PBE+D3(BJ) run on WMo3S2Se6 (Cm), (100) biaxial strain, ε = -4.5% finished: calculated energy band gap = 0.80 eV
DFT (PBE) run on Ti2CN (P4/mmm) finished: V/N = 9.8 A^3/atom
DFT (PBEsol) run on Cu3Ni (Pm-3m) finished: V/N = 11.1 A^3/atom
DFT (PBEsol) run on Au3InGa2C3 (P-62m) finished: ΔE_f = 0.62 eV atom⁻¹